Simulation summary

* GaP (gallium monophosphide): DFT-PBE G_VRH 51.97 GPa, E_Hill 127.5 GPa, C11 127.8 GPa, C12 52.67 GPa, C44 64.61 GPa, Hill-averaged Poisson ratio 0.227; vs observed: shear modulus 56.5 GPa, Young's modulus 140 GPa, C11 141.2 GPa (cubic ZnS structure), C12 62.03 GPa, C44 71.2 GPa, Poisson's ratio 0.305 (298 K)
* B1 columbium carbide: PET-OMat-S (machine-learned potential) G_VRH 149.9 GPa, E_Hill 382.3 GPa, C11 582.1 GPa, C12 134.2 GPa, C44 114.0 GPa; vs observed: shear modulus 188 GPa (B1, 300 K), Young's modulus 580 GPa, C11 620 GPa (rock salt, single crystal), C12 200 GPa (rock salt, single crystal), C44 150 GPa (rock salt, single crystal)
* CoCuAl2 (No. 65): EAM (force field) G_VRH 14.95 GPa, E_Hill 42.34 GPa, Hill-averaged Poisson ratio 0.416, polycrystalline longitudinal sound velocity 4.824 km/s, speed of sound (shear waves, polycrystal) 1.833 km/s, θ_D from the mean sound velocity 243.4 K
* ordered Al0.75Ga0.25As (No. 221): GFN1-xTB (tight binding) G_VRH 28.60 GPa, E_Hill 77.17 GPa, ΔH_mix relative to AlAs (Fm-3m) and GaAs (Fm-3m) -9.241 meV atom⁻¹
* ordered Mg0.5Zn0.5Al2O4 (No. 216): MACE-MPA-0+D3(BJ) (machine-learned potential) G_VRH 101.4 GPa, E_Hill 261.0 GPa, maximum zone-centre phonon frequency ω_max of the modelled cell 745.5 cm^-1, ΔH_mix relative to MgAl2O4 (Fd-3m) and ZnAl2O4 (Fd-3m) -3.360 meV atom⁻¹, Hill-averaged Poisson ratio 0.287, polycrystalline longitudinal sound velocity 9.156 km/s
* SnSiGe2 (P-4m2): PET-OMat-S (machine-learned potential) G_VRH 34.99 GPa, E_Hill 86.54 GPa, ΔH_mix relative to SiGe (F-43m) and SnGe (F-43m) 47.76 meV atom⁻¹
* LuLaPt2Bi2 (No. 160): SevenNet-l3i5 (machine-learned potential) G_VRH 25.50 GPa, E_Hill 69.17 GPa, C11 117.7 GPa, C12 64.17 GPa, C13 63.88 GPa, C33 104.4 GPa
* B6N3SbP2 (No. 157): PET-OMAD-S (machine-learned potential) G_VRH 101.2 GPa, E_Hill 258.4 GPa, maximum zone-centre phonon frequency ω_max of the modelled cell 941.0 cm^-1
* ordered Na0.5Li0.5Ta0.5Nb0.5O3 (No. 146): MACE-MPA-0 (machine-learned potential) G_VRH 56.15 GPa, E_Hill 139.7 GPa, C11 170.9 GPa, C12 39.80 GPa, C13 52.05 GPa, C33 190.1 GPa
* Ti2N2O (No. 36): DFT-PBEsol G_VRH 28.04 GPa, E_Hill 77.05 GPa, Hill-averaged Poisson ratio 0.374, polycrystalline longitudinal sound velocity 6.977 km/s, speed of sound (shear waves, polycrystal) 3.132 km/s
* Li2CuAuO2 (Fmmm): SevenNet-0 (machine-learned potential) G_VRH 27.55 GPa, E_Hill 72.71 GPa, maximum zone-centre phonon frequency ω_max of the modelled cell 596.6 cm^-1, Hill-averaged Poisson ratio 0.320, polycrystalline longitudinal sound velocity 3.920 km/s, speed of sound (shear waves, polycrystal) 2.018 km/s
* Co3Ag (No. 59): PET-OMat-S (machine-learned potential) G_VRH 46.41 GPa, E_Hill 126.0 GPa